Simulation summary

magnesiochromite (magnesium chromite) by DFT-r2SCAN => density ρ 4.42 g/cm^3, E_compound − E_competing phases -48 meV atom⁻¹, crystal binding energy relative to isolated atoms 5.50 eV atom⁻¹ [experiment: density = 4.39 g/cm³ (magnesiochromite (spinel))]
La1 O1 Sn1 (100) surface in #129 by r2SCAN+rVV10 => surface energy per unit area 0.8 J/m²
Cd1 N2 Si1 in #122 by DFT-r2SCAN => bulk modulus B 193 GPa
H4 V3 in #227 by r2SCAN, with independent particles => extinction coefficient k of the film at 365 nm 3.00, index of refraction of the film at 365 nm 1.90
Ir3 Si1 (112) surface in #140 by DFT-PBEsol => surface energy per unit area 3.0 J/m²
Bi4 Ca1 Mg5 (10-12) surface in #164 by r2SCAN+rVV10 => surface energy per unit area 0.5 J/m²
PbSi3O8 in P3221 by DFT-r2SCAN => ε∞ (r2SCAN) 2.92
alpha′-gallium(III) sulfide in #9, temperature: 300 by Boltzmann equation in the hybrid HSE06 => mean phonon thermal conductivity at 300 K from Boltzmann transport with the HSE06 hybrid functional 7.59 W m-1 K-1, LTC in the most thermally resistive direction at 300 K from the phonon Boltzmann equation at the HSE06 level 6.05 W m-1 K-1, max/min LTC anisotropy at 300 K (DFT-HSE06 + BTE) 1.68, mode-averaged relative phonon linewidth ⟨Γ/ω⟩ (HSE06 + BTE, 300 K) 1.12 %, relative coherence contribution to the lattice thermal conductivity at 300 K (BTE, HSE06) 1.30 %
Fe1 La1 Si1 in #129 by DFT-r2SCAN => solar absorptance of a flat surface 49 %, daylight transmittance at a film thickness of 10 nm 32 %, quasi-static Q_LSPR (−ε1/ε2) at 633 nm 0.00, spectral reflectance at 633 nm 45 %
Ba1 Fe1 K1 Na2 O18 Si4 Ti3 in #1 by r2SCAN+U, with HSE06's ε∞ => ε(0) 10
Ca2 Cu3 Ga6 in #189 by DFT-r2SCAN => width of the photon-energy range with indefinite permittivity 0.00 eV, chroma C* 5, lightness L* 82, a* (+ red, − green) 0.00, b* 5, lowest principal plasma energy 3.35 eV
NaAlO2 in Pna21 by DFT-r2SCAN => modulus of elasticity in shear 47 GPa, Young's modulus 119 GPa